Simulation summary

Crystal  Space group  Theory  Electron mean free path due to electron-phonon scattering at room temperature [nm]  Intrinsic (phonon-limited) resistivity ρ at room temperature [uOhm cm]
Y2Fe12Co5  R-3m, #166  phonons alone in PBEsol, with the spins held in order, at 300 K  3.6  94.09
Fe5Co3  Im-3m, #229  phonons alone in PBEsol, with the spins held in order, at 300 K  54.2  2.77
FeIr  R-3m, #166  phonons alone in PBEsol, with the spins held in order, at 300 K  5.7  12.53
ThFe5  P6/mmm  phonons alone in PBEsol, with the spins held in order, at 300 K  3.9  29.83
Fe5GeB2  I4/mcm  phonons alone in PBEsol, with the spins held in order, at 300 K  3.2  61.49
Fe6AlGe  P4/mmm, #123  phonons alone in PBEsol, with the spins held in order, at 300 K  23.3  17.92
WMn3B4  Pm, #6  phonons alone in PBEsol, with the spins held in order, at 300 K  4.1  31.73
FeCo8  I4/mmm, #139  phonons alone in PBEsol, with the spins held in order, at 300 K  61.2  2.40
FeIr2  Cmmm, #65  phonons alone in PBEsol, with the spins held in order, at 300 K  2.5  42.93
Fe4Ge  I4/m, #87  phonons alone in PBEsol, with the spins held in order, at 300 K  8.6  17.56
Fe13Co3  P4/mmm, #123  phonons alone in PBEsol, with the spins held in order, at 300 K  15.4  7.07
Fe7Co  Im-3m, #229  phonons alone in PBEsol, with the spins held in order, at 300 K  11.6  7.49